First-principles data

## K3Ca3IO8 [R-3m]
r2SCAN results
m_h* (ab plane): 2.0 m0
hole effective mass along c: 3.7 m0

## Rb5O2Br [#63]
r2SCAN+rVV10 results
hole eff. mass (a direction): 2.4 m0
hole effective mass along c: 7.1 m0

## C4H32Ca3O26P2 [#2]
r2SCAN+rVV10 results
hole effective mass m_h* at 17° from [010]: 4.0 m0
m_h* at 7° from [11−1]: 6.2 m0
m_h* at 31° from [1−11]: 34 m0

## Cs4Ag6S5 [#157]
r2SCAN+rVV10 results
m_h* (ab plane): 1.8 m0
hole effective mass along c: 4.4 m0

## SrPbMnBr6 [#163]
r2SCAN+U+rVV10 results
m_h* (ab plane): 2.6 m0
hole effective mass along c: 23 m0

## La6PuO12 [#148]
r2SCAN results
m_h* (ab plane): 36 m0
hole effective mass along c: 23 m0

## MnIn2F8 [#12]
r2SCAN+U results
m_h* at 25° from [101]: 5.5 m0
effective mass of holes in the b direction: 16 m0
m_h* at 5° from [10−1]: 20 m0

## CsLaZnTe3 [#63]
r2SCAN+rVV10 results
hole eff. mass (a direction): 0.26 m0
effective mass of holes in the b direction: 2.3 m0
hole effective mass along c: 5.0 m0

## CdMnSe2 [#156]
r2SCAN+rVV10 results
m_h* (ab plane): 2.5 m0
hole effective mass along c: 1.1 m0

## Na3In(PO4)2 [#14]
r2SCAN results
m_h* (3° from c): 3.0 m0
hole effective mass at 3° from the a* axis: 7.4 m0

## LiHoW2O8 [#13]
r2SCAN results
effective mass of holes in the b direction: 2.4 m0
m_h* at 11° from [10−1]: 3.0 m0
hole effective mass at 31° from the a* axis: 8.8 m0

## Pb4O(BO3)(PO4) [#14]
r2SCAN results
hole effective mass m_h* at 7° from [100]: 2.9 m0
effective mass of holes in the b direction: 6.5 m0
hole effective mass at 7° from the normal to the ab plane: 7.0 m0

## PdSiSe [#29]
r2SCAN results
hole eff. mass (a direction): 0.29 m0
effective mass of holes in the b direction: 0.39 m0
hole effective mass along c: 0.57 m0

## ZnNiGeO4 [#91]
r2SCAN+U results
m_h* (ab plane): 12 m0
hole effective mass along c: 2.9 m0

## Mn2SiS4 olivine
r2SCAN results
effective mass of holes in the b direction: 0.51 m0
hole effective mass along c: 1.4 m0

## Ba2LaGaSe5 [Cmc21]
r2SCAN+rVV10 results
effective mass of holes in the b direction: 0.36 m0
hole eff. mass (a direction): 2.5 m0
hole effective mass along c: 3.4 m0